compound  case  functional  remark  E_pass with Cl2 and O2 molecules, EF at midgap of Si0.75Ge0.25, negative means exothermic [eV]
O dangling bond (backed by one Si) with Cl in place of the O near the interface of SiO2 on Si0.75Ge0.25(110) strained to Si  within non-crystalline SiO2, 5.8 Å from interface no. 1  HISS  one site in one model; not checked against measurements  -0.22